* Sc$_{2}$MgHfO$_{6}$ in R$\bar{3}$, at 3 gigapascals: rSCAN (remark: doubtful) hole mass (harmonic mean over directions) 2.843 m_e
* K$_{2}$Li$_{8}$TaNbO$_{10}$ in P1, +0.8% isotropic strain within the (010) plane: LDA hole mass (harmonic mean over directions) 2.156 m_e, energy relative to the unstrained cell 0.663 meV/atom, mean in-plane stress, positive in tension 1.487 GPa
* Ga2CS in P3m1: PBE+D3(BJ) hole mass (harmonic mean over directions) 0.329 m_e
* PbSnSSe in Amm2, -1% uniaxial strain parallel to [100]: r2SCAN+rVV10 hole mass (harmonic mean over directions) 0.166 m_e, energy relative to the unstrained cell 0.505 meV/atom, uniaxial stress, positive in tension -0.597 GPa
* TiSiC$_{2}$ in Cm, +1.6% equibiaxial strain in (001), other strain components zero: GGA-PBE hole mass (harmonic mean over directions) 0.946 m_e, energy relative to the unstrained cell 7.753 meV/atom, mean in-plane stress, positive in tension 6.364 GPa
* Pb$_{2}$ZnO$_{3}$ in Immm: GGA-PBE hole mass (harmonic mean over directions) 0.320 m_e
* HfZr2O6 in C2, +2.4% uniaxial strain along [100]: AM05 (remark: doubtful) hole mass (harmonic mean over directions) 2.137 m_e
* Y$_{3}$Sc$_{2}$InN$_{6}$ in P3m1: LDA hole mass (harmonic mean over directions) 0.422 m_e
* BaSrZr2O6 in Cmmm: GGA-PBE hole mass (harmonic mean over directions) 1.285 m_e
* CdZnS$_{2}$ in P3m1, +2% uniaxial strain parallel to [11$\bar{2}$0]: GGA-PBEsol hole mass (harmonic mean over directions) 0.363 m_e
* Sr$_{2}$ZrPbO$_{6}$ in C2/m: GGA-PBE (remark: doubtful) hole mass (harmonic mean over directions) 2.274 m_e
* Pb$_{2}$HfZrO$_{6}$ in P4/mmm: GGA-PBEsol (remark: doubtful) hole mass (harmonic mean over directions) 0.457 m_e
* CdZn2S2Te in Imm2, on the lattice of MgZn2S2Te: r2SCAN+D3(BJ) hole mass (harmonic mean over directions) 0.545 m_e
* SnGeSi$_{2}$O$_{8}$ in Imm2, at 10 gigapascals: GGA-PBE hole mass (harmonic mean over directions) 1.290 m_e
* W4S7Se in P3m1, at 1 GPa: GGA-PBE hole mass (harmonic mean over directions) 0.749 m_e
* W$_{3}$MoS$_{4}$Se$_{4}$ in Pm: r2SCAN+rVV10 hole mass (harmonic mean over directions) 0.729 m_e
* Na$_{5}$AgF$_{6}$ in P2/m, +2.4% uniaxial strain parallel to [100]: LDA (remark: doubtful) hole mass (harmonic mean over directions) 8.927 m_e
* InAl$_{3}$N$_{4}$ in P3m1, at 6 gigapascals: GGA-PBEsol hole mass (harmonic mean over directions) 0.766 m_e
* Sc2AlN3 in Immm, -1.5% biaxial strain in the (001) plane: r²SCAN hole mass (harmonic mean over directions) 0.402 m_e, energy relative to the unstrained cell 8.177 meV/atom, mean in-plane stress, positive in tension -8.179 GPa
* Al$_{4}$PSbAs$_{2}$ in I$\bar{4}$, +0.8% isotropic strain within the (110) plane: GGA-PBEsol hole mass (harmonic mean over directions) 0.238 m_e, energy relative to the unstrained cell 1.281 meV/atom, mean in-plane stress, positive in tension 1.116 GPa
* SBr in Aea2: r2SCAN+rVV10 (remark: doubtful) hole mass (harmonic mean over directions) 1.151 m_e
* Bi2S3, sheet, -2% biaxial strain in its plane: r²SCAN hole mass (harmonic mean over directions) 0.500 m_e, energy relative to the unstrained cell 7.493 meV/atom, mean in-plane stress, positive in tension -2.153 N/m
* orthorhombic LaTaO$_{4}$, +1.5% isotropic strain within the (001) plane: GGA-PBE (remark: doubtful) hole mass (harmonic mean over directions) 2.323 m_e
* LiAgF2 in R-3m: PBE+D3(BJ) hole mass (harmonic mean over directions) 1.108 m_e
* Y$_{3}$Al$_{5}$N$_{8}$ in Cm: GGA-PBE hole mass (harmonic mean over directions) 1.908 m_e
* In3AlGa2Se6, sheet, +2.4% biaxial strain in its plane: GGA-PBEsol hole mass (harmonic mean over directions) 2.399 m_e, energy relative to the unstrained cell 8.422 meV/atom, mean in-plane stress, positive in tension 1.710 N/m
* PbSrHf2O6 in P4/mmm: r²SCAN (remark: doubtful) hole mass (harmonic mean over directions) 1.494 m_e
* ZnSO$_{4}$ in F$\bar{4}$3m: GGA-PBE (remark: doubtful) hole mass (harmonic mean over directions) 5.634 m_e
* demicheleite-(Cl) (BiSCl) in Pnma, +1% biaxial strain in the (001) plane, other dimensions held: LDA hole mass (harmonic mean over directions) 0.686 m_e
* La$_{2}$FeScO$_{6}$ in R$\bar{3}$: GGA-PBE (remark: not the ground state) hole mass (harmonic mean over directions) 1.154 m_e, largest spin moment on one atom 3.798 μB
* Mg$_{2}$ZrSnO$_{6}$ in Fm$\bar{3}$m: WC (remark: doubtful) hole mass (harmonic mean over directions) 1.508 m_e
* Rb$_{2}$SnF$_{6}$ in P$\bar{3}$, under +3.6% shear between [0001] and [1$\bar{1}$00]: GGA-PBE (remark: doubtful) hole mass (harmonic mean over directions) 8.551 m_e